| Compound | Case | Functional | Remark | Result |
|---|---|---|---|---|
| x = 1.75 composition of a-SiOₓ modeled by Si$_{40}$O$_{70}$ | reaction Si-Si + HBr → Si-Br + H-Si of one molecule with one Si-Si bond, at the TS, representative 2.32 Å Si–Si bond, attacked Si with 3 O + 1 Si neighbours, leaving Si with 2 O + 2 Si neighbours at 106°, 106°, 117° to the bond | r2SCAN+rVV10 | the glass is a bond-switching model; other bonds change too | magnitude of the imaginary frequency with all other glass atoms fixed 573 1/cm; distance of the leaving Si from the Si under attack 2.59 Å; separation between the Si under attack and the incoming molecule's Br 2.76 Å; distance between the attacking molecule's bromine and the transferring hydrogen 1.86 Å; Si(leaving)–H(transferred) distance 1.75 Å |
| densified a-SiO$_{2}$ | reaction Si-O + NH3 → Si-NH2 + H-O of one molecule with one Si-O bond, transition state for attack on a representative 1.62 Å Si–O bond, attacked Si coordinated by 4 O, leaving O by 2 Si at 125° to that bond | r2SCAN+rVV10 | the glass is a bond-switching model; a higher saddle may lie on the way | magnitude of the imaginary frequency with all other glass atoms fixed 769 1/cm; distance of the departing oxygen atom from the attacked silicon atom 2.45 Å; separation between the Si under attack and the incoming molecule's N 1.79 Å; distance between the attacking molecule's nitrogen and the transferring hydrogen 1.26 Å; O(leaving)–H(transferred) distance 1.22 Å |